Simulation summary

Task: estimate the DFT (LDA) result for Sn3Ge5Se8 (space group Cm) (Cm order with 25% unlike pairs) (remark: doubtful: it includes the strain energy of another functional's geometry).
Answer: formation energy -0.31 eV atom⁻¹

Task: estimate the DFT-PBEsol result for tetragonal Rh4Ir2In2BC (space group I4/mmm, no. 139).
Answer: calculated bandgap energy 0.00 eV